Computed values

ordered In0.5Ga0.5As0.375Sb0.625 in P1, V_Ga× defect (site 2 of 4), cell size N_atoms = 32 by r²SCAN → calculated energy gap between occupied and unoccupied states 0.000 eV
YScTi2O7 in C2, N substituting for O (site 3 of 4), 14.3% N by revPBE0 → calculated energy gap between occupied and unoccupied states 2.835 eV, total magnetization of the cell 1 Bohr magnetons, max. atomic spin moment ms 0.569 Bohr magnetons
BaWO4 in C2/c, Ir_W defect, 1 in every 4 substituted by PBEsol → calculated energy gap between occupied and unoccupied states 0.374 eV
NbRhCuIn in F-43m, Hf_Nb defect, 1 in every 8 substituted by vdW-DF2 → calculated energy gap between occupied and unoccupied states 0.000 eV